r2SCAN+rVV10 gives InCrSe3 (indium chromium selenide) (Cmc21, no. 36) a slope of E_g versus pressure of -69.0 meV/GPa, a calculated V(dE_g/dV) of 2.34 eV, a calculated V(∂E_g^dir/∂V) of 1.78 eV, a d ln μ/d ln V of the magnetic moment μ of 0.25 and a bulk modulus B of 34.0 GPa. r2SCAN+rVV10 gives RbKGeSeS2 (C2/m, no. 12) a slope of E_g versus pressure of -10.4 meV/GPa, a calculated V(dE_g/dV) of 0.20 eV, a calculated V(∂E_g^dir/∂V) of 0.34 eV and a bulk modulus B of 19.6 GPa.